Task: estimate the DFT (r2SCAN) result for PtCo₂Cr (P4/mmm).
Answer: volume magnetization μ_0M 0.028 T and spin polarization at E_F 89 %

Task: estimate the r2SCAN+U result for ULi₄F₈ (Pnma).
Answer: volume magnetization μ_0M 0.17 T

Task: estimate the DFT (r2SCAN) result for SnNi₅ (C2/m).
Answer: volume magnetization μ_0M 0.28 T and spin polarization at E_F -61 %

Q: What does DFT (r2SCAN) give for Co3Ir (Cmmm)?
A: The volume magnetization μ_0M is 1.60 T and the spin polarization at E_F is -49 %.

Task: estimate the r2SCAN+U result for Tl2NiInF6 (Fm-3m).
Answer: volume magnetization μ_0M 0.074 T

Task: estimate the DFT (r2SCAN) result for CaRuIrGa2 (P4/nmm).
Answer: volume magnetization μ_0M 0.13 T and spin polarization at E_F -13 %

Task: estimate the DFT (r2SCAN) result for Pu₂AgLiS₄ (P2/m).
Answer: volume magnetization μ_0M 0.67 T

Task: estimate the DFT (r2SCAN) result for Ca₄Mg₄O₁₇P₄F₃ (C2).
Answer: volume magnetization μ_0M 0.032 T

Task: estimate the DFT (r2SCAN) result for Ca3Al (Cmcm).
Answer: volume magnetization μ_0M 0.018 T and spin polarization at E_F -36 %

Q: What does DFT (r2SCAN) give for PuCoBC (P4/nmm)?
A: The volume magnetization μ_0M is 1.01 T and the spin polarization at E_F is 68 %.

Q: What does r2SCAN+rVV10 give for yttrium monocarbide (YC) (C2/m)?
A: The volume magnetization μ_0M is 0.069 T and the spin polarization at E_F is 8 %.

Task: estimate the r2SCAN+U result for NpCaSr₂O₆ (P2₁/c).
Answer: volume magnetization μ_0M 0.077 T

Task: estimate the DFT (r2SCAN) result for Pd₂Rb₃O₆ (R3̄).
Answer: volume magnetization μ_0M 0.060 T and spin polarization at E_F -99 %

Task: estimate the r2SCAN+rVV10 result for CeNaBr₄ (C2/m).
Answer: volume magnetization μ_0M 0.058 T

Q: What does DFT (r2SCAN) give for Co₂LaSb₂ (P4/nmm)?
A: The volume magnetization μ_0M is 0.11 T and the spin polarization at E_F is -11 %.

Task: estimate the DFT (r2SCAN) result for V₄GaTe₄Se₄ (F4̄3m).
Answer: volume magnetization μ_0M 0.19 T

Q: What does DFT (r2SCAN) give for Al₄Co₅Fe (P4/mmm)?
A: The volume magnetization μ_0M is 0.57 T and the spin polarization at E_F is 50 %.

Task: estimate the r2SCAN+rVV10 result for VBa₂S₄ (P2₁/m).
Answer: volume magnetization μ_0M 0.062 T

Task: estimate the DFT (r2SCAN) result for La3AgIn2 (P-3m1).
Answer: volume magnetization μ_0M 0.051 T and spin polarization at E_F 17 %

Q: What does DFT (r2SCAN) give for Sn₂La₅O₁₂ (C2/m)?
A: The volume magnetization μ_0M is 0.039 T and the spin polarization at E_F is -97 %.

Task: estimate the r2SCAN+rVV10 result for MnLa₆Te₂ (P6̄2m).
Answer: volume magnetization μ_0M 0.015 T and spin polarization at E_F -3 %

Task: estimate the r2SCAN+U+rVV10 result for CrKBrCl₂ (P4/mmm).
Answer: volume magnetization μ_0M 0.37 T and spin polarization at E_F 100 %

Task: estimate the r2SCAN+rVV10 result for C₁₂H₁₄CoN₄O₆S₂ (P2₁/c).
Answer: volume magnetization μ_0M 0.082 T

Q: What does r2SCAN+U give for CsPu2F8 (C2/m)?
A: The volume magnetization μ_0M is 0.58 T and the spin polarization at E_F is 100 %.